Te (Pm-3m), +1% isotropic strain within the (001) plane by WC -> DOS within ~0.2 eV of EF 0.553 states/eV per atom, mean Fermi velocity ⟨vF⟩ 15.75 10⁵ m/s
In2Ga3PAs4 (R3m), at 6 GPa by PBEsol -> harmonic mean of the directional hole effective masses 0.104 m_0
Ge2NiPt3Si2 (Pm), -4.5% isotropic strain within the (001) plane by r2SCAN -> DOS within ~0.2 eV of EF 0.314 states/eV per atom
Ru4GeSi3 (R3) by PBE (remark: doubtful: it includes the strain energy of another functional's geometry) -> formation energy per atom -0.5 eV per atom